DFT results

Compound & Case & Method & Remark & ⁷¹Ga quadrupolar coupling constant C_Q [MHz] \\
\hline
amorphous In-Ga-Zn oxide (In:Ga:Zn = 1:4:1) & Ga atom (bonded to 4 O; to 5 O without the defect; 3.45 Å from the defect) at an O vacancy (charge +2; the missing O was bonded to 1 In, 1 Ga and 1 Zn; nearest metals Ga at 2.0 Å, Zn at 2.3 Å, In at 2.8 Å, Ga at 3.1 Å and Zn at 3.1 Å) & HSE06 on r²SCAN geometries & such values missed their lab check; a learned potential made the glass; includes a lasting rearrangement of the glass & 21.3 \\